MgPd5Ag4(1 0 1) surface (P4/mmm, #123), d_slab = 12.3 Å by r²SCAN => average nearest-neighbor distance 2.716 Å, film thickness (nucleus to nucleus) 11.50 Å, separation of the closest pair of atoms 2.627 Å
La6Co2Pd(11-20) surface (P-31m, #162), d_slab = 3.5 Å by r²SCAN => average nearest-neighbor distance 2.523 Å, film thickness (nucleus to nucleus) 1.362 Å, separation of the closest pair of atoms 2.392 Å
TiSn2S6 (R-3, #148), ultrathin sheet, 1 layer thick by HSE06+D3 => average nearest-neighbor distance 2.478 Å, geometric thickness (center to center of the outermost atoms) 2.859 Å, a 6.217 Å
Nb5Ru6Pd(0 0 1) surface (Immm, #71), d_slab = 6.4 Å by r²SCAN => average nearest-neighbor distance 2.623 Å, film thickness (nucleus to nucleus) 4.595 Å, separation of the closest pair of atoms 2.571 Å
Nb2RhCo(1 1 0) surface (P4/mmm, #123), d_slab = 5.9 Å by r²SCAN => average nearest-neighbor distance 2.599 Å, film thickness (nucleus to nucleus) 3.960 Å, separation of the closest pair of atoms 2.559 Å
Pb2CdTe3(10-10) surface (P-3m1, #164), d_slab = 11.6 Å by HSE => average nearest-neighbor distance 2.993 Å, film thickness (nucleus to nucleus) 10.31 Å, separation of the closest pair of atoms 2.822 Å
WC-type RuB(11-20) surface, d_slab = 7.1 Å by r²SCAN => average nearest-neighbor distance 2.088 Å, film thickness (nucleus to nucleus) 5.625 Å, separation of the closest pair of atoms 2.017 Å
TiAgIn(1 0 0) surface (C2/m, #12), d_slab = 14.3 Å by r²SCAN => average nearest-neighbor distance 2.856 Å, film thickness (nucleus to nucleus) 12.33 Å, separation of the closest pair of atoms 2.790 Å
Sr2GeNAs(0 1 0) surface (P2_1/m, #11), d_slab = 7.9 Å by HSE => average nearest-neighbor distance 2.233 Å, film thickness (nucleus to nucleus) 6.970 Å, separation of the closest pair of atoms 1.747 Å
C40 CrSi2 (P6222), (0001) surface, 6.3 Å film by r²SCAN => average nearest-neighbor distance 2.401 Å, film thickness (nucleus to nucleus) 4.293 Å, separation of the closest pair of atoms 2.331 Å
Mg3Zn9Al2 (Immm), (010) surface, 9.5 Å film by r²SCAN => average nearest-neighbor distance 2.626 Å, film thickness (nucleus to nucleus) 8.419 Å, separation of the closest pair of atoms 2.528 Å
Fe2Ni5(1 0 0) surface (C2/c, #15), d_slab = 10.9 Å by r²SCAN => average nearest-neighbor distance 2.399 Å, film thickness (nucleus to nucleus) 10.07 Å, separation of the closest pair of atoms 2.365 Å
CaZn2GaAl(1 0 0) surface (Imm2, #44), d_slab = 8.1 Å by r²SCAN => average nearest-neighbor distance 2.635 Å, film thickness (nucleus to nucleus) 6.441 Å, separation of the closest pair of atoms 2.455 Å
zeta-Ti4N3(11-20) surface, d_slab = 4.5 Å by r²SCAN => average nearest-neighbor distance 1.963 Å, film thickness (nucleus to nucleus) 2.961 Å, separation of the closest pair of atoms 1.870 Å
Fe4Zn3(0 0 1) surface (I4/mmm, #139), d_slab = 10.0 Å by GGA-PBEsol => average nearest-neighbor distance 2.430 Å, film thickness (nucleus to nucleus) 8.207 Å, separation of the closest pair of atoms 2.377 Å
SrZn2F6(0 1 0) surface (C2/m, #12), d_slab = 6.0 Å by HSE => average nearest-neighbor distance 2.010 Å, film thickness (nucleus to nucleus) 4.903 Å, separation of the closest pair of atoms 1.854 Å